Crystal & Space group & Case & Functional & Remark & Substitution energy [eV] \\
\hline
ordered TiCl₁.₅Br₁.₅ & - & Sn at the Ti position in a sheet, 1 out of 8 & DFT-PBE & - & 1.72 \\
hexagonal ordered Si₀.₅Ge₀.₅ & No. 186 & In at the Si position (site 2 of 2), 1 out of 16 & AM05 & doubtful: it includes the strain energy of another functional's geometry & 0.97 \\